First-principles data

We ran r2SCAN+rVV10 on a loss peak (mostly the O-C stretch of CH3 bonded to O; the higher in wavenumber of 2 such) in the infrared difference spectrum (after less before, reacting groups only, field normal to the surface, 20 cm-1 line width) of the step O-H* + O-Hf(OMe)3* → (O)2Hf(OMe)2* + MeOH (earlier: Hf(OMe)4 monomer binds at O-H and loses OMe as MeOH) on amorphous SiO2 with 4.1 OH per nm² (1.5 nm² cell) (remark: such values missed their lab check in r2SCAN+rVV10; one small patch, and a learned potential made the glass; the product may have lower forms) and found that its harmonic wavenumber is 1151 cm-1.